[r2SCAN+SOC] hR24-tungsten triboride, (10-10)-oriented surface, 6.0 Å thick film: surface energy = 3.7 J/m2
[DFT-HSE06] cubic intermetallic AuZn (space group No. 198), (001)-oriented surface, 10.0 Å thick film (remark: doubtful: it includes the strain energy of another functional's geometry): surface energy = 0.9 J/m2
[SOGGA] orthorhombic magnesium mercury zinc telluride (Mg2HgZn2Te5) (space group No. 44), (100)-oriented surface, 6.7 Å thick film (remark: doubtful: it includes the strain energy of another functional's geometry): surface energy = 0.3 J/m2
[DFT-PBEsol] monoclinic titanium aluminum antimonide (Ti4AlSb) (space group No. 12), (110)-oriented surface, 3.4 Å thick film: surface energy = 2.0 J/m2
[DFT-HSE06] tetragonal intermetallic Ti2WRu (space group No. 123), (110)-oriented surface, 4.3 Å thick film (remark: doubtful: it includes the strain energy of another functional's geometry): surface energy = 2.6 J/m2
[r2SCAN+D3(BJ)-ATM+SOC] hexagonal barium aluminum nitride (Ba3AlN3) (space group No. 176), (0001)-oriented surface, 11.1 Å thick film: surface energy = 0.5 J/m2
[DFT-HSE06] rhombohedral intermetallic Ta4Mo3 (space group No. 166), (0001)-oriented surface, 19.6 Å thick film (remark: doubtful: it includes the strain energy of another functional's geometry): surface energy = 3.1 J/m2
[DFT-r2SCAN] hexagonal intermetallic TiTaAl (space group No. 194), (10-10)-oriented surface, 7.9 Å thick film: surface energy = 2.5 J/m2
[r2SCAN+D3(BJ)-ATM] hexagonal vanadium indium aluminum carbide (V4InAlC2) (space group No. 187), (11-20)-oriented surface, 7.3 Å thick film: surface energy = 2.9 J/m2
[DFT-HSE06] LaCuCoP2 (space group I-4m2), (100) surface, 3.9 Å film (remark: doubtful: it includes the strain energy of another functional's geometry): surface energy = 1.1 J/m2
[DFT (LDA)] orthorhombic intermetallic AgCu5 (space group No. 65), (010)-oriented surface, 21.9 Å thick film (remark: doubtful: it includes the strain energy of another functional's geometry): surface energy = 2.3 J/m2
[vdW-DF2] orthorhombic intermetallic Mg2Pd5Al (space group No. 55), (100)-oriented surface, 10.8 Å thick film (remark: doubtful: it includes the strain energy of another functional's geometry): surface energy = 1.1 J/m2
[MS1] tetragonal thorium ruthenium silicide (ThRuSi3) (space group No. 107), (100)-oriented surface, 6.3 Å thick film (remark: doubtful: it includes the strain energy of another functional's geometry): surface energy = 1.5 J/m2
[LAK] SnO2 (space group Fd-3m), (001) surface, 9.0 Å film (remark: doubtful: it includes the strain energy of another functional's geometry): surface energy = 1.1 J/m2
[DFT-HSE06] orthorhombic intermetallic Hf2Zr3Rh3 (space group No. 71), (100)-oriented surface, 8.5 Å thick film (remark: doubtful: it includes the strain energy of another functional's geometry): surface energy = 2.0 J/m2
[MACE-MPA-0 (machine-learned potential)] Sc4SiTe3 (space group I4/mmm), (100) surface, 11.4 Å film: surface energy = 0.4 J/m2
[rMS-RPBEl] cubic intermetallic LaYInGa (space group No. 216), (110)-oriented surface, 5.3 Å thick film (remark: doubtful: it includes the strain energy of another functional's geometry): surface energy = 0.8 J/m2
[DFT-PBEsol] tetragonal HgTl2GeTe4 (space group No. 121), (100)-oriented surface, 12.5 Å thick film: surface energy = 0.2 J/m2
[DFT-r2SCAN] tetragonal manganese disilicide (MnSi2) (space group No. 139), (001)-oriented surface, 3.7 Å thick film: surface energy = 1.7 J/m2
[DFT-HSE06] SrNiCu2 (space group R-3m), (11-20) surface, 4.1 Å film (remark: doubtful: it includes the strain energy of another functional's geometry): surface energy = 1.0 J/m2
[MS-PBEl] tetragonal intermetallic Hf8Al (space group No. 139), (001)-oriented surface, 6.4 Å thick film (remark: doubtful: it includes the strain energy of another functional's geometry): surface energy = 1.8 J/m2
[rev-vdW-DF2] tetragonal Al2AsBi (space group No. 122), (110)-oriented surface, 8.5 Å thick film (remark: doubtful: it includes the strain energy of another functional's geometry): surface energy = 0.7 J/m2
[DFT-HSE06] orthorhombic tantalum aluminum boride (TaAlB) (space group No. 63), (001)-oriented surface, 6.2 Å thick film (remark: doubtful: it includes the strain energy of another functional's geometry): surface energy = 2.6 J/m2
[DFT-HSE06] tetragonal intermetallic LaTi2Rh2 (space group No. 139), (100)-oriented surface, 8.5 Å thick film (remark: doubtful: it includes the strain energy of another functional's geometry): surface energy = 1.7 J/m2
[DFT (LDA)] tetragonal intermetallic Mg6AgAl (space group No. 139), (100)-oriented surface, 11.2 Å thick film (remark: doubtful: it includes the strain energy of another functional's geometry): surface energy = 0.8 J/m2
[vdW-DF3-opt2] orthorhombic carborundum (SiC) (space group No. 38), (010)-oriented surface, 9.4 Å thick film (remark: doubtful: it includes the strain energy of another functional's geometry): surface energy = 2.6 J/m2; vs measured: SiC (phase not stated): mean surface energy = 2.8 J/m² (ceramic)
[DFT-HSE06] rhombohedral intermetallic Pt7Ag6 (space group No. 166), (10-11)-oriented surface, 4.5 Å thick film (remark: doubtful: it includes the strain energy of another functional's geometry): surface energy = 1.4 J/m2
[DFT-r2SCAN] tetragonal W2VGeSi5 (space group No. 107), (110)-oriented surface, 9.0 Å thick film: surface energy = 2.3 J/m2
[DFT-PBEsol] SrAl (space group R-3m), (11-20) surface, 8.9 Å film: surface energy = 0.7 J/m2
[DFT-PBEsol] trigonal intermetallic Y2ZrRh3 (space group No. 164), (10-10)-oriented surface, 8.2 Å thick film: surface energy = 1.5 J/m2
[DFT-PBEsol] tetragonal intermetallic AuAg4 (space group No. 87), (110)-oriented surface, 13.6 Å thick film: surface energy = 1.2 J/m2
[DFT-r2SCAN] MnPt2Cu6 (space group C2/m), (001) surface, 11.1 Å film (remark: not the ground state): surface energy = 1.7 J/m2